DFT results

r²SCAN+rVV10 on rescaled rev-vdW-DF2 geometries gives Ni in place of one Mo atom 1.4 Å below the Mo(100) surface (remark: the same calculation in rev-vdW-DF2 missed its lab check on pure metals) a formation energy of substitutional Ni with respect to elemental solid Mo and ferromagnetic bulk Ni of 0.68 eV.